Computed values

According to r²SCAN+rVV10, against HSE06's band edges, interstitial C in Al2BiP (space group I-42d) has a defect donor level below the conduction band edge of 1.21 eV, an acceptor charge transition level referenced to the VBM of 0.91 eV and a depth of the deepest CTL from the closest band edge of 0.55 eV.